As1 In1 (space group F$\bar{4}$3m), Bi substituting for As at an intrinsic stacking fault (ISF) on (111), charge state 0 | r²SCAN (VASP) | Bader charge of Bi at the site nearest the fault plane: -0.4 e | d$_{min}$(Bi–In) at the site closest to the fault plane: 2.839 Å | off-center displacement of Bi at the site closest to the fault plane: 0.01 Å | net atomic charge of Bi from Bader analysis, far from the fault: -0.4 e | shortest Bi–In bond length far from the fault: 2.836 Å | distance of the Bi atom from its ideal site in the bulk-like region far from the fault: 0.01 Å
H-transfer step from adsorbed CH$_3$CH$_2$CH$_2$CH to the W(110) surface, CH$_3$CH$_2$CH$_2$CH* → CH$_3$CH$_2$CH$_2$C* + H* | rev-vdW-DF2 (remark: this method missed its lab check) | intrinsic activation energy of the surface step, from the adsorbed reactant: 0.25 eV
Ru(0001)/bcc Ta(110) CSL heterointerface containing Co, 1 solute per 0.76 nm², 6:5 surface unit cell match, twist angle 19.5°, Ta strain 0.2% and -1.8% | r²SCAN (remark: not checked against measurements; an idealized interface, with no sites tried inside the Ta; the conductor would break within itself first) | surface segregation energy of the solute at the Ta fracture surface relative to a substitutional site in bulk Ru (negative = favorable): -0.38 eV
Cl-transfer step from adsorbed Al(CH$_3$)Cl to the Cu(111) surface, Al(CH$_3$)Cl* → Al(CH$_3$)* + Cl* | RPBE//rev-vdW-DF2 (remark: this method puts whole depositions too far uphill) | ΔE$_r$ (each adsorbed species calculated separately): 0.32 eV
Ni1 Si1 (space group Pnma), migration of the Si vacancy, self-diffusion, directions indexed in the cell with b the shortest and c the longest axis | RPBE on r²SCAN geometries (remark: not checked against measurements; activation energies built on it missed their lab check) | migration barrier E$_m$ (∥ [010]): 1.25 eV | upper-bound activation energy for migration in three dimensions: 1.40 eV
rearranged form of fluorinated monoclinic ZrO2(-111), with F, after replacing 3.0 O per nm² by 2 F each, removal of one surface atom as ZrF4(g), 1.33 nm² cell | RPBE//r²SCAN+rVV10 (remark: not checked against measurements; a rebuilt layer, which a real surface needn't reach; an upper bound) | lowest removal energy found among the sites, with any ligands supplied by the surface: 0.13 eV
neutral S atom interacting with a neutral Hg atom in vacuum, energy: CM frame, scattering: classical, potential: repulsive part, state: lowest found | scalar-relativistic LDA (remark: not checked against measurements) | transport cross-section σ$_{tr}$ at E = 100 eV: 4.15 Å² | transport cross-section σ$_{tr}$ at E = 300 eV: 2.62 Å² | transport cross-section σ$_{tr}$ at E = 1000 eV: 1.44 Å² | transport cross-section σ$_{tr}$ at E = 3000 eV: 0.731 Å²
interstitial C at the Σ17 (1 $\bar{5}$ 5)/($\bar{7}$ $\bar{1}$ 1) asymmetric grain boundary (61.9°) in fluorite CoSi$_2$, site ranked 56 of 107 by stability with a machine-learned interatomic potential (1 = most stable), 0.99 solute atoms/nm² | r²SCAN + Landauer transport (remark: this method missed its lab check on pure metals' clean boundaries; may depend on the cell's size; may not be converged) | change in specific resistance relative to the clean grain boundary: 0.040 fΩ m² | specific resistance: 3.00 fΩ m² | mean electron reflectivity seen from the (1 $\bar{5}$ 5) grain: 70.7 % | mean electron reflectivity seen from the ($\bar{7}$ $\bar{1}$ 1) grain: 70.4 % | area-normalised Landauer conductance, G/A: 0.2348 ×10¹⁵ S/m²
aqueous Br⁻, singlet | ωB97M-V/SMD//B3LYP-D4 with no outer waters | highest occupied molecular orbital (HOMO) energy: -8.432 eV | lowest unoccupied MO energy (orbital may be spatially diffuse): 1.622 eV | solvation energy from a continuum solvent model: -253.0 kJ/mol
a-In–Ga–Zn–O with cation ratio In:Ga:Zn = 4:1:1, In atom (bonded to 4 O at 2.03 to 2.08 Å), defect-free, melt-quenched sample 1 | HSE06 on r²SCAN geometries (remark: such values missed their lab check, which had only other elements; a learned potential made the glass) | ¹¹⁵In quadrupolar coupling constant C_Q: 133 MHz
SiClF$_2$ on Si-terminated C54-TiSi$_2$(111) | RPBE//rev-vdW-DF2 (remark: the same calculation in rev-vdW-DF2 missed its lab check) | E$_f$ (vs. HF(g), SiH$_4$(g), HCl(g), H$_2$(g)): -3.01 eV
clean Ru(0001), tricarbonyl(1,3-cyclohexadiene)ruthenium adsorbed on a full inhibitor layer of butanethiol (bound by BuSH → C4H9S* + ½ H2; 5.7 per nm²), cell footprint 1.57 nm² | r²SCAN+rVV10 (remark: not checked against measurements) | energy of molecular adsorption, with negative values meaning bound: -0.47 eV
the gas-phase dissociative ionization e⁻ + Mo(NMe2)3 → Mo(NMe2)2⁺ + NMe2 + 2 e⁻ | r²SCAN-D4//ωB97X-D3(BJ) (remark: not checked against measurements) | 0 K thermochemical limit for the reaction: 8.65 eV
Ga1 In1 O4 Zn1 (space group P2/m), N-on-O substitution adjacent to a Si-on-Ga substitution, Ga and Zn ordered in rows, charge +2, C1 symmetry, local vibrational mode: the 2nd highest of 3 | HSE06 at r²SCAN's lattice (remark: its lab check passed, but had no case like this) | harmonic vibrational wavenumber: 899 cm^-1
Ge (space group P6$_3$/mmc), (0001) ESF | PBEsol on r²SCAN geometries (remark: not checked against measurements) | fault energy per unit area: -114 mJ/m²
the reaction SiH2I* → SiH2* + I* on Mo/Si-terminated tetragonal MoSi2(110) | rev-vdW-DF2 (remark: this method missed its lab check) | intrinsic activation energy of the surface step, from the adsorbed reactant: 0.28 eV